Calculated properties

RPBE//r2SCAN+rVV10 predicts that the reaction O-ZnMe* + H → O-Zn(CH2)* + H2 (hydrogen abstraction by a radical; following O-H* + ZnMe2 → O-ZnMe* + CH4; the grafted Zn is bonded to one O of the surface) on α-cristobalite SiO2(101) with 4.9 single silanols per nm² (1.63 nm² cell) (remark: not checked against measurements) has a ΔE_ads before reaction (negative if bound) of 0.09 eV, an energy of reaction between isolated reactants and isolated products of -0.10 eV, a product-complex energy relative to the separated reactants (products adsorbed, not yet desorbed) of -0.07 eV and an energy of desorption of the gaseous product of -0.03 eV.